First-principles data

| formula | symmetry | method | result | lab value |
|---|---|---|---|---|
| SnBaLi<sub>2</sub>Te<sub>4</sub> | I-42m | r2SCAN+rVV10 shifted to the HSE06 gap | long-wavelength refractive index 2.61; optical dielectric constant 6.80; refractive index n (λ = 589 nm) 2.98; long-wavelength refractive-index anisotropy 0.094; birefringence at 589 nm 0.156; lowest photon energy with direct absorption coefficient α<sub>dir</sub> ≥ 1 μm⁻¹ 2.22 eV | - |
| AlLiSi<sub>2</sub>O<sub>6</sub> | C2/c | r2SCAN shifted to the HSE06 gap | long-wavelength refractive index 1.63; optical dielectric constant 2.66; refractive index n (λ = 589 nm) 1.64; long-wavelength refractive-index anisotropy 0.012; birefringence at 589 nm 0.012; Abbe value 88 | refractive index = 1.66 (spodumene, at 589 nm, single representative index of anisotropic mineral), size of the birefringence = 0.015 (spodumene, hiddenite gem variety) |
| BaSnS2 | P21/m | r2SCAN+rVV10 shifted to the HSE06 gap | long-wavelength refractive index 2.79; optical dielectric constant 7.76; refractive index n (λ = 589 nm) 2.94; long-wavelength refractive-index anisotropy 0.221; birefringence at 589 nm 0.555; lowest photon energy with direct absorption coefficient α<sub>dir</sub> ≥ 1 μm⁻¹ 1.38 eV | - |
| SrLaCoFeO6 | Cm | r2SCAN+U shifted to the HSE06 gap | long-wavelength refractive index 3.17; optical dielectric constant 10.1; refractive index n (λ = 589 nm) 2.57; long-wavelength refractive-index anisotropy 0.017; birefringence at 589 nm 0.226; lowest photon energy with direct absorption coefficient α<sub>dir</sub> ≥ 1 μm⁻¹ 1.70 eV | - |
| C<sub>9</sub>H<sub>11</sub>AlN<sub>2</sub> | C2/m | r2SCAN+rVV10 shifted to the HSE06 gap | long-wavelength refractive index 1.76; optical dielectric constant 3.10; refractive index n (λ = 589 nm) 1.81; long-wavelength refractive-index anisotropy 0.372; birefringence at 589 nm 0.429; Abbe value 19 | - |
| Mg(ClO<sub>3</sub>)<sub>2</sub>·6H<sub>2</sub>O | P2<sub>1</sub>/c | r2SCAN+rVV10 shifted to the HSE06 gap | long-wavelength refractive index 1.52; optical dielectric constant 2.32; refractive index n (λ = 589 nm) 1.53; long-wavelength refractive-index anisotropy 0.110; birefringence at 589 nm 0.115; Abbe value 63 | - |
| UTm<sub>2</sub>Ca<sub>3</sub>N<sub>6</sub> | C2/m | r2SCAN shifted to the HSE06 gap | long-wavelength refractive index 2.51; optical dielectric constant 6.28; refractive index n (λ = 589 nm) 2.68; long-wavelength refractive-index anisotropy 0.116; birefringence at 589 nm 0.150; Abbe value 9.6 | - |
| HfHSeBr | R3m | r2SCAN+rVV10 shifted to the HSE06 gap | long-wavelength refractive index 2.66; optical dielectric constant 7.05; refractive index n (λ = 589 nm) 2.86; long-wavelength refractive-index anisotropy 0.208; birefringence at 589 nm 0.303; Abbe value 9.2 | - |
| PuGaIn<sub>2</sub>Br<sub>6</sub> | R3 | r2SCAN+rVV10 shifted to the HSE06 gap | long-wavelength refractive index 2.02; optical dielectric constant 4.09; refractive index n (λ = 589 nm) 2.09; long-wavelength refractive-index anisotropy 0.059; birefringence at 589 nm 0.067; lowest photon energy with direct absorption coefficient α<sub>dir</sub> ≥ 1 μm⁻¹ 2.86 eV | - |
| potassium permanganate | Pnma, #62 | r2SCAN shifted to the HSE06 gap | long-wavelength refractive index 2.06; optical dielectric constant 4.23; refractive index n (λ = 589 nm) 2.20; long-wavelength refractive-index anisotropy 0.008; birefringence at 589 nm 0.010; Abbe value 8.5 | refractive index = 1.59 (orthorhombic, at 589 nm, 298 K, anisotropic crystal) |
| PbRa<sub>2</sub>Se<sub>3</sub> | Immm | r2SCAN shifted to the HSE06 gap + spin-orbit coupling | long-wavelength refractive index 2.66; optical dielectric constant 7.07; refractive index n (λ = 589 nm) 3.37; long-wavelength refractive-index anisotropy 0.185; birefringence at 589 nm 1.044; lowest photon energy with direct absorption coefficient α<sub>dir</sub> ≥ 1 μm⁻¹ 2.17 eV | - |
| Ba2TiS4 | Pnma | r2SCAN+rVV10 shifted to the HSE06 gap | long-wavelength refractive index 2.36; optical dielectric constant 5.55; refractive index n (λ = 589 nm) 2.52; long-wavelength refractive-index anisotropy 0.060; birefringence at 589 nm 0.073; Abbe value 9.8 | - |
| KCs<sub>3</sub>OBr<sub>2</sub> | Immm | r2SCAN+rVV10 shifted to the HSE06 gap | long-wavelength refractive index 1.67; optical dielectric constant 2.79; refractive index n (λ = 589 nm) 1.71; long-wavelength refractive-index anisotropy 0.079; birefringence at 589 nm 0.105; lowest photon energy with direct absorption coefficient α<sub>dir</sub> ≥ 1 μm⁻¹ 3.10 eV | - |
| SnCrTlS<sub>4</sub> | Pm | r2SCAN+rVV10 shifted to the HSE06 gap | long-wavelength refractive index 2.72; optical dielectric constant 7.40; refractive index n (λ = 589 nm) 3.09; long-wavelength refractive-index anisotropy 0.096; birefringence at 589 nm 0.158; lowest photon energy with direct absorption coefficient α<sub>dir</sub> ≥ 1 μm⁻¹ 2.27 eV | - |
| OsNaO<sub>2</sub>F<sub>2</sub> | P2<sub>1</sub>/c | r2SCAN shifted to the HSE06 gap | long-wavelength refractive index 2.59; optical dielectric constant 6.72; refractive index n (λ = 589 nm) 3.68; long-wavelength refractive-index anisotropy 0.967; birefringence at 589 nm 2.344; lowest photon energy with direct absorption coefficient α<sub>dir</sub> ≥ 1 μm⁻¹ 2.12 eV | - |
| Al<sub>3</sub>GdSrO<sub>7</sub> | Cmm2 | r2SCAN shifted to the HSE06 gap | long-wavelength refractive index 1.71; optical dielectric constant 2.93; refractive index n (λ = 589 nm) 1.73; long-wavelength refractive-index anisotropy 0.027; birefringence at 589 nm 0.028; Abbe value 59 | - |